DFT results

- O interstitial near the o-Hf0.5Zr0.5O2(100)/a-Al2O3 interface, distance to interface 1 = 4.4 Å, in a-Al2O3, CN(Al) = 3 at q = 0, CN(Al) = 3 at q = -2: r²SCAN (remark: one site in one model; the defect moves or rebonds away from this site; not converged with the cell's size; its depth differs with its charge; the same calculation in HSE06 missed its lab check) position of the 0/-2 level above the valence-band top of orthorhombic Hf0.5Zr0.5O2 1.76 eV
- O interstitial near the o-Hf0.5Zr0.5O2(100)/a-SiO2 interface, 3.0 Å into the orthorhombic Hf0.5Zr0.5O2 from interface 2, bonded to 1 Hf + 2 Zr at charge +1, bonded to 1 Hf + 2 Zr at charge -2: HISS (remark: one site in one model; the defect moves or rebonds away from this site; its depth differs with its charge; the same calculation in HSE06 missed its lab check) position of the 0/-2 level above the valence-band top of orthorhombic Hf0.5Zr0.5O2 3.01 eV